formula & space group & system & functional & remark & integrated spin density summed over all Hf sites [electrons] & integrated spin density summed over all O sites [electrons] \\
\hline
HfO2 & Pca21 & vacancy of O next to a vacancy of O, charge -1, spin 1/2, on the O site with 4 Hf at a mean 2.18 Å and the O site with 4 Hf at a mean 2.18 Å, about C1 symmetry & r²SCAN on HSE06 geometries & this charge is never the stable one; the electron may be partly the host's own & 0.71 & 0.28 \\